DFT results

According to SevenNet-0 (machine-learned potential), AgRbI<sub>2</sub> in I-4m2, #119 has a stiffness matrix element C44 of 3.94 GPa, a Hill-averaged Poisson ratio of 0.344, a polycrystalline longitudinal sound velocity of 2.069 km/s, a speed of sound (shear waves, polycrystal) of 1.008 km/s and a Debye temperature from elastic constants of 97.76 K. According to DFT (r2SCAN), Al<sub>7</sub>Mg<sub>2</sub>Ca<sub>3</sub> in C2/m, #12 has an average DOS within approximately ±0.4 eV of the Fermi level of 0.390 states/eV per atom.